DFT results

ZnMoTeO6 (space group P21212) / r2SCAN+rVV10 / formation energy -1.73 eV per atom
Pd5ZnP (space group P4/mmm) / DFT (r2SCAN) / formation energy -0.51 eV per atom
zinc silicate-II / r2SCAN+rVV10 / formation energy -2.28 eV per atom [experiment: Zn2SiO4 (R-3): formation enthalpy -1636.7 kJ/mol (298 K)]
Ni3Cd2In (space group P6/mmm) / DFT (r2SCAN) / formation energy -0.04 eV per atom
Sc8GaS4 (space group I4/m) / DFT (r2SCAN) / formation energy -1.33 eV per atom
Sc4ZrN5 (space group I4/m) / DFT (r2SCAN) / formation energy -2.17 eV per atom
Ho3Fe4Ge4 (space group Immm) / DFT (r2SCAN) / formation energy -0.53 eV per atom
KCuTe (space group P63/mmc) / DFT (r2SCAN) / formation energy -0.71 eV per atom